Calculated properties

## hexagonal La2O3 (space group P-3m1), N on O's site, charge -1, at a 4-fold site of O, C3v symmetry
PBEsol at r2SCAN's lattice results
average distance between the defect N atom and 4 neighboring La atoms: 2.340 angstrom